Computed values

With r2SCAN+rVV10, we obtain for wz-Al0.75Sc0.25N:Mg,Zr with 8.33% Mg and 8.33% Zr as percentages of all cation sites (zero stress, one Al28Sc12Zr4Mg4N48 SQS supercell, coherent switching path through the planar layered-hexagonal structure) (remark: this method missed its lab check; real films switch at far lower fields) an intrinsic coercive field from max. dE/dP along the path, forward switching of 9.3 MV/cm and an E_c (intrinsic, max. path slope, backward) of 8.1 MV/cm.
Calculations on polar orthorhombic (Pca21) Hf0.5Zr0.5O2 ((101) film at -2% biaxial strain, one quasi-random Hf16Zr16O64 cell, uniform polarization reversal with oxygen crossing the cation planes, through Pbcm) with DFT-LDA (remark: the same calculation in r2SCAN+rVV10 missed its lab check; real films switch at far lower fields) yield an intrinsic coercive field from max. dE/dP along the path, forward switching of 14.5 MV/cm and an E_c (intrinsic, max. path slope, backward) of 14.7 MV/cm.